crystal; symmetry; method; calculated band-gap energy [eV]
KTl2CdCl5; #71; DFT-HSE06; 4.05
BaGa2Te2Se2; #66; DFT-HSE06; 1.84
Nb3SI4Cl3; #156; DFT-HSE06; 1.63
MnVI4; #10; r2SCAN+U+rVV10; 2.81